DFT results

(11-20) hexagonal WO3 surface in P6/mmm, 8.7 Å thick film
functional: DFT (r2SCAN)
surface energy σ: 1.35 J/m^2

(100) monoclinic Nb4Ta2C3 surface in C2/m, 8.1 Å thick film
functional: AM05
remark: doubtful: it includes the strain energy of another functional's geometry
surface energy σ: 3.88 J/m^2

(010) orthorhombic VWSi4 surface in Cmmm, 11.7 Å thick film
functional: PBE+rVV10L
remark: doubtful: it includes the strain energy of another functional's geometry
surface energy σ: 2.65 J/m^2

(001) rutile SnO2 surface in P42/mnm, 8.1 Å thick film
functional: MACE-MPA-0 (machine-learned potential)
surface energy σ: 1.91 J/m^2

(001) rock-salt HfN surface in Fm-3m, 6.8 Å thick film
functional: DFT-PBEsol
remark: doubtful: it includes the strain energy of another functional's geometry
surface energy σ: 1.72 J/m^2

(110) B2 RuAl surface, 8.4 Å thick film
functional: WC
remark: doubtful: it includes the strain energy of another functional's geometry
surface energy σ: 2.49 J/m^2

(010) monoclinic In2GaAl2As5 surface in Cm, 8.3 Å thick film
functional: DFT (LDA)
remark: doubtful: it includes the strain energy of another functional's geometry
surface energy σ: 0.74 J/m^2

(11-20) rhombohedral ScInN2 surface in R-3m, 9.8 Å thick film
functional: PET-OMat-S (machine-learned potential)
surface energy σ: 1.86 J/m^2

Nb2MoSi6 in C222, (001) surface, 6.5 Å film
functional: DFT-PBEsol
surface energy σ: 2.42 J/m^2

(100) tetragonal CeFeCoP2 surface in I-4m2, 5.6 Å thick film
functional: DFT-PBE
remark: doubtful
surface energy σ: 1.86 J/m^2

(11-20) trigonal InGaAsSb surface in P3m1, 4.4 Å thick film
functional: PET-OMat-S (machine-learned potential)
surface energy σ: 0.25 J/m^2

(100) tetragonal In2AlP3 surface in I-4m2, 6.1 Å thick film
functional: SevenNet-0 (machine-learned potential)
surface energy σ: 0.61 J/m^2

(10-10) trigonal NiCdSn2 surface in P-3m1, 3.7 Å thick film
functional: PET-OMat-S (machine-learned potential)
surface energy σ: 0.63 J/m^2

(110) tetragonal InAlN2 surface in I-42d, 10.0 Å thick film
functional: rev-vdW-DF2
remark: doubtful: it includes the strain energy of another functional's geometry
surface energy σ: 2.01 J/m^2

tetragonal BaO2 in I4/mmm, (001) surface, 13.5 Å film
functional: DFT (r2SCAN)
surface energy σ: 0.34 J/m^2

Ca2Pd2Ge in Fdd2, (100) surface, 7.4 Å film
functional: DFT-PBEsol
surface energy σ: 1.22 J/m^2

(001) rock-salt InN surface in Fm-3m, 11.6 Å thick film
functional: PW91
remark: doubtful: it includes the strain energy of another functional's geometry
surface energy σ: 0.69 J/m^2

PbSb2O6-type CaSb2O6 in P-31m, (11-20) surface, 7.9 Å film
functional: DFT (r2SCAN)
remark: doubtful: it includes the strain energy of another functional's geometry
surface energy σ: 1.54 J/m^2

(0001) β-Si3N4 surface, 4.4 Å thick film
functional: PET-OMat-S+D3(BJ) (machine-learned potential)
surface energy σ: 3.19 J/m^2
measured: Si3N4 (phase not stated): mean surface energy 1.8 J/m² (clean powder)

δ′-NbN in P63/mmc, (10-10) surface, 10.2 Å film
functional: DFT-PBE
remark: doubtful: it includes the strain energy of another functional's geometry
surface energy σ: 2.34 J/m^2

(100) tetragonal TiSnO4 surface in I-4m2, 7.6 Å thick film
functional: DFT (r2SCAN)
remark: doubtful: it includes the strain energy of another functional's geometry
surface energy σ: 0.90 J/m^2

Ti2SiGe in Cmmm, (010) surface, 6.5 Å film
functional: vdW-DF-C09
remark: doubtful: it includes the strain energy of another functional's geometry
surface energy σ: 1.43 J/m^2

(110) GaAs surface, 8.0 Å thick film
functional: WC
surface energy σ: 0.70 J/m^2
measured: surface energy 0.73 J/m² (single crystal, (110) face, indentation bend fracture)

(010) orthorhombic PtSi surface in Pnma, 7.2 Å thick film
functional: DFT (r2SCAN)
remark: doubtful: it includes the strain energy of another functional's geometry
surface energy σ: 1.58 J/m^2